We ran rev-vdW-DF2//r2SCAN+rVV10 on C₂H₄ adsorbed on AlN(0001) with NH₂ on 3/4 of the top Al atoms and NH₃ on the remaining 1/4 (molecularly adsorbed at 1.00 per nm²) (remark: not checked against measurements; the slab has an unscreened polarization field) and found that its electronic adsorption energy ΔE_ads, exothermic negative is -0.20 eV.
When MoOCl₄(ads) → MoCl₄(ads) + O(ads) on Mo(110) at a Cl precoverage of 5.3 nm⁻² (lateral cell area: 1.12 nm²) is calculated with rev-vdW-DF2 (remark: the saddle has no imaginary mode on a rigid slab; the layer rearranges into a higher form than its reference, and a lower one may exist; the barrier may be too low, as DFT didn't follow the whole path), the TS Mo···O distance (bond cleavage) is 2.61 angstrom, the net Bader charge of the adsorbate at the transition state is -2.07 e and the zero-point energy contribution to the forward activation barrier is -0.01 eV.
When gaseous [MoEt4]2 is calculated with ωB97M(2)//PBE0-D3(BJ) (remark: a ground state's spin is unsure), the energy of the quintet relative to the singlet is 0.2 kJ/mol.
When F on O's site next to a vacancy of Zn in wurtzite ZnO [P63mc] (charge +1, spin 1, about Cs symmetry, nucleus: O with 4 Zn at 1.95 to 1.98 Å, 3.03 Å from the atom with the most spin, mean of 2 alike) is calculated with r2SCAN on HSE06 geometries (remark: in a test radical the isotropic part was over 25% off the all-electron value), the isotropic hyperfine parameter a for ¹⁷O is -1.90 MHz and the b(¹⁷O) in A∥ = a + 2b is -3.34 MHz.
We ran r2SCAN+rVV10 on the reaction tBuCOOH → C5H10O2(CH3)* (in which the surface's Si-C bond parts, with what it took from the surface in brackets; tBuCOOH = pivalic acid) on methylated amorphous SiO₂ as a model for SiOCH, with 2.8 Si–CH₃ nm⁻² and 1.4 OH nm⁻² (slab cell with a surface area of 1.45 nm²) (remark: one patch of a glass that a learned potential made; the slab may have a lower form) and found that its O–Si separation at the saddle point for the bond that forms is 1.78 angstrom, its C-C separation at the saddle point (bond formed in the reaction) is 1.98 angstrom, its dTS(Si–C) of the bond cleaved in the reaction is 2.12 angstrom and its lower bound on the imaginary frequency of the transition state is 559 1/cm.
When the reaction Rh(acac)(CO)2(g) + 2 SiH2Cl2(g) → RhSi(s) + CH3CCH(g) + SiCl2(g) + CH2CO(g) + 2 CO(g) + 1/2 H2(g) + 2 HCl(g) + H2O(g) (acac: acetylacetonate) is calculated with rev-vdW-DF2 (remark: this method missed its lab check, putting depositions too far uphill), the E_elec(products) − E_elec(reactants) is 5.66 eV, the free energy change of the reaction at 200 °C, 1 bar of each gas is 1.41 eV, the free energy change of the reaction at 300 °C, 1 bar of each gas is 0.60 eV and the free energy change of the reaction at 400 °C, 1 bar of each gas is -0.20 eV.
We ran DFT (LDA) on Ga-substituted rutile TiO₂ (8-f.u. supercell, 2 Ga_Ti, 1 oxygen vacancy) ((110) layer lattice-matched by strain to SnO₂, lowest in energy of the arrangements tried, space group P1, parent rutile cell axes with a ≤ b) (remark: not checked against measurements; for one orientation of the dopants) and found that its unit cell parameter a is 4.498 angstrom, its lattice parameter b is 4.544 angstrom, its length of lattice vector c is 3.192 angstrom, its unit-cell volume per formula unit (V/Z) is 32.57 Å³ and its max(abs(α − 90°), abs(β − 90°), abs(γ − 90°)) is 3.3 deg.
We ran r2SCAN-D4/SMD//B3LYP-D4 with 12 explicit outer waters on the aqueous equilibrium [SnCl2(OH)2(H2O)2] ⇌ [SnCl2(OH)3(H2O)]⁻ + H⁺ (remark: the same calculation in ωB97M-V/SMD missed its lab check; the method's mean absolute error on like measurements is 2.6 log units) and found that its pK_a at 25 °C is 0.6.
When silver diffusing interstitially in WN [Pm3̄m, No. 221] is calculated with PBEsol on r2SCAN geometries (remark: not checked against measurements), the Em (3D) is 4.06 eV, the solution energy at the highest saddle point, relative to bulk Ag is 8.72 eV, the energy of the true interstitial relative to the lowest-energy configuration, in which it occupies a host site is 0.86 eV and the migration barrier for purely interstitial diffusion, without occupying a host lattice site is 3.20 eV.
When an N atom (bonded to H and 2 Si, and to Al of the surface) of intact adsorbed SiMe3(NHSiMe3) on bare α-Al2O3(0001) (coverage 0.73 per nm²) is calculated with PBEsol ΔSCF on r2SCAN+rVV10 geometries (remark: not checked against measurements), the core-level N 1s binding-energy shift (relative to N bonded to H and 2 Si in gaseous SiMe3(NHSiMe3)) is 1.21 eV.
We ran HSE06 + transition-state theory with r2SCAN prefactors on an O vacancy in amorphous In-Ga oxide (In:Ga = 3:1) (180-atom sample no. 8) (remark: a learned potential made the glass; not checked against measurements; corrected for the glass's own relaxation) and found that its effective activation energy of defect diffusion, charge state +2, 100 to 400 °C is 1.62 eV and its log10 of the Arrhenius prefactor of the diffusivity in cm²/s for charge +2 between 100 and 400 °C is 0.5.
When N_{O} in monoclinic HfO₂ (charge +4, at a 3-fold site of O, C1 symmetry, local vibrational mode: the 2nd highest of 2, an asymmetric O-N-O stretch) is calculated with DFT (r2SCAN) (remark: its lab check passed, but had no case like this), the harmonic wavenumber ν̃ is 929 1/cm and the harmonic frequency ω with nitrogen-15 substituted for the defect's nitrogen-14 atom is 910 1/cm.
When V_O near the a-HfO₂/a-In₂O₃ interface (0.0 Å into the amorphous HfO2 from interface 1, total charge +2, reaction: H in the O vacancy + H on a nearby anion → the vacancy + H2) is calculated with r2SCAN + transition-state theory with a kT/h prefactor (remark: one path at one site in one model; an end point may not be fully relaxed; may include a change elsewhere in the stack; the start differs between HSE06 and r2SCAN; not checked against measurements), the log10 of the zero-point-energy-corrected forward reaction frequency in Hz (s⁻¹) at 125 °C is 4.5 and the log10 of the zero-point-energy-corrected forward reaction frequency in Hz (s⁻¹) at 400 °C is 8.2.
We ran ωB97M-V//ωB97X-D3(BJ) on the gas-phase dissociation VMe⁺ → V⁺ + CH3 (remark: not checked against measurements; a structure keeps a stray imaginary mode) and found that its energy of dissociation at 0 K is 2.17 eV.
We ran CCSD(T)//ωB97X-D3(BJ) on the gas-phase conversion of TiBr₄ to Ti(CH₃O)Br₃ via protonolysis by CH₃OH with release of HBr (remark: the same calculation in ωB97M-V missed its lab check on activation energies; its basis overbinds saddles with such heavy atoms, so the barrier is probably too low) and found that its activation enthalpy at 298 K relative to the separated reactants on the singlet surface is 23.3 kJ mol⁻¹.
When the gas-phase reaction SiH2(NMe3) → SiH2 + NMe3 is calculated with a collision-limit estimate on r2SCAN-D4//PBE0-D3(BJ) (remark: not checked against measurements), the upper-limit estimate of log10(k∞ / s⁻¹) at T = 200 °C is 1.6, the upper-limit estimate of log10(k∞ / s⁻¹) at T = 300 °C is 4.4 and the upper-limit estimate of log10(k∞ / s⁻¹) at T = 400 °C is 6.3.
We ran HISS on nitrogen incorporated in place of oxygen in an amorphous oxide of In, Ga and Zn in the atomic ratio 10:1:1 (site: O, original neighbors: In 2.08 Å, Zn 2.09 Å, In 2.11 Å, In 2.52 Å) (remark: a learned potential made the glass; not checked against measurements, and a related check on crystals missed; one site in one model; may include the glass's own relaxation) and found that its (-1/+1) level's depth below the conduction band minimum is 0.89 eV and its (-1/+1) level relative to the valence band maximum is 1.95 eV.
When the first transition state in the aqueous cleavage of the Si-O bond of SiF3-OSO2OH (a cluster model of SiO2 in sulfuric acid) by water (helped by H3PO4) (3 further explicit waters, etchant at 1 mol/L, associative path; at this point: Si-O forms) is calculated with B3LYP-D4/C-PCM, the Si–O distance to the leaving group is 1.630 angstrom, the magnitude of the unstable-mode frequency is 134 1/cm, the r(Si–O, forming) is 2.292 angstrom and the attack angle relative to the bond to the leaving group is 78 deg.
We ran r2SCAN+rVV10 on lone Pb atom on a substrate-free pristine 1H-WSe₂ single layer (at the site where it adsorbs) (remark: this method missed its lab check) and found that its normal distance to the central plane of the 2D layer is 4.43 angstrom.
We ran PBE0-D3(BJ)//ωB97X-D3(BJ) on the dissociative attachment process e + CCl₂Br₂ → Cl⁻ + CClBr₂ in the gas phase (remark: not checked against measurements) and found that its 0 K thermochemical threshold energy is -0.73 eV.
When Ni_5 cluster supported on a MoSe₂ monolayer (not reacted with the substrate) is calculated with rev-vdW-DF2 (remark: the same calculation in r2SCAN+rVV10 missed its lab check; rests on an intact structure that is metastable against reacting with the surface), the energy of the heaped or upright form less the flat-lying form is -0.27 eV.
When MoNF2 adsorbed on Mo/N-terminated β-Mo2N(001) is calculated with RPBE//rev-vdW-DF2 (remark: the same calculation in rev-vdW-DF2 missed its lab check), the E_f (vs. Mo(s), HF(g), NH₃(g), H₂(g)) is -1.34 eV.
When BCl adsorbed on the Rh (211) facet is calculated with RPBE//rev-vdW-DF2 (remark: the same calculation in rev-vdW-DF2 missed its lab check), the formation energy (gas-phase references: BH₃, HCl, H₂) is -2.43 eV.
We ran DFT (PBEsol) on m-phase HfO₂ (P21/c) with a zirconium content of 75% of all cations (zero external stress, random alloy modelled by one Zr₂₄Hf₈O₆₄ SQS) (remark: not checked against measurements) and found that its ε∞ (mean) is 5.22.